Formula; Symmetry; Case; Functional; Remark; me* [mₑ]
Al3 As2 Ga1 Sb2; Fmm2, orthorhombic; -; LAK; -; 0.17
cubic perovskite lead metastannate; -; pressurized to 9 GPa; DFT-LDA; -; 0.23
tetragonal zirconium oxide sulfide; P4/nmm, tetragonal; under biaxial strain of -2.4% in the (110) plane; GLLB-SC; -; 0.40
K2SeBr6; Fm-3m; +2% uniaxial strain along [111], other dimensions held; GLLB-SC; doubtful; 0.42